Calculated properties

When orthorhombic YPd2Si [Pnma, No. 62] is calculated with r2SCAN, the plasma frequency is 2.43 eV, the rms Fermi velocity is 3.35 ×10⁵ m/s, the resistivity times mean free path is 30.2 ×10⁻¹⁶ Ω m², the lowest plasma frequency is 1.89 eV, the highest plasma frequency is 2.95 eV and the resistivity times mean free path along best axis is 21.3 ×10⁻¹⁶ Ω m².